rev-vdW-DF2//r²SCAN+rVV10 predicts that the reaction [C4H9S]* + MoO2(acac)2 → acac* + [C4H9S]MoO2(acac) (MoO2(acac)2 = bis(acetylacetonato)dioxomolybdenum) at a full inhibitor layer of butanethiol (bound by BuSH → C4H9S* + ½ H2; 5.9 per nm²), less one molecule per cell, on bare Mo(110) (1.54 nm² cell) (remark: not checked against measurements; the separated products may be too high) has a ΔE$_{r}$ for non-interacting reactants going to non-interacting products of 1.31 eV.